First-principles data

compound & space group & system & method & remark & result & experimental value \\
\hline
baddeleyite-type titania & - & - & MACE-MPA-0+D3(BJ) (machine-learned potential) & - & ΔE$_{f}$ -3.2 eV/atom & TiO2 (rutile, P42/mnm): formation enthalpy = -218 kcal/mol \\
silver indium diselenide & P4/nmm & - & PET-OMat-S (machine-learned potential) & - & ΔE$_{f}$ -0.3 eV/atom & AgInSe2 (I-42d): formation enthalpy = -241.8 kJ/mol, or -0.6265 eV/atom \\
cuprite copper(I) oxide & - & - & PBEsol+D3(BJ) & - & calculated E$_{g}$ (direct) 0.457 eV & band gap = 2.1 eV (cuprite) \\
YIn$_{2}$Cu$_{3}$O$_{6}$ & C2/m & (010) face, 10.1 Å thick film & DFT (PBEsol) & - & ionization energy 4.7 eV & - \\
In$_{6}$AlP$_{5}$As$_{2}$ & R3m & - & DFT (PBE) & - & ΔE$_{f}$ -0.3 eV/atom & - \\
YSc$_{2}$In$_{2}$N$_{5}$ & Imm2 & (010) face, 9.2 Å thick film & PW91 & - & calculated E$_{g}$ (direct) 1.015 eV & - \\
Cs$_{2}$Pb$_{2}$BrCl$_{5}$ & I4/mmm & - & DFT (PBEsol) & - & ΔE$_{f}$ -1.5 eV/atom & - \\
K$_{2}$RbCl$_{3}$ & I4/mmm & - & PET-MAD-S 1.6+D3(BJ) (machine-learned potential) & - & average volume per atom 32 Å^3/atom & - \\
hafnium orthosilicate & F-43m & (110) face, 5.9 Å thick film & DFT (PBE) & - & ionization energy 7.7 eV & - \\
Hf$_{3}$ZrN$_{4}$ & Pm-3m & neutral V$_{\mathrm{N}}$ center (next to 6 Hf), relative to the pure elements, supercell of 32 atoms & optB88-vdW & doubtful: it includes the strain energy of another functional's geometry & formation energy E$_{f}$ 3.9 eV & - \\
Pt$_{2}$GeSi & Pmn2$_{1}$ & (100) face, 5.4 Å thick film & DFT (PBEsol) & - & calculated E$_{g}$ 0.0 eV & - \\
PbZnSe$_{2}$ & R3m & - & PET-MAD-S 1.6+D3(BJ) (machine-learned potential) & - & ΔE$_{f}$ -0.5 eV/atom & - \\
TiTaC$_{2}$ & R-3m & (10-10) face, 3.6 Å thick film & DFT (LDA) & doubtful: it includes the strain energy of another functional's geometry & γ$_{surf}$ 3.6 J/m2 & - \\
AgCrSeTe & Cm & - & DFT (LDA) & - & max. atomic spin moment m$_{s}$ 2.744 μB & - \\
InGaS$_{2}$ & R3m & 2D form, number of layers: 4 & PBE+D3(BJ) & - & cleaving energy 0.3 J/m2 & - \\
InPdAu$_{3}$Sn$_{3}$ & Pm & Sb$_{\mathrm{Sn}}$ center (next to 3 Au, 2 Pd and 2 Sn), Sb doping level: 16.7% & DFT (LDA) & - & density of states within about 0.4 eV of the Fermi energy 0.377 states/eV per atom & - \\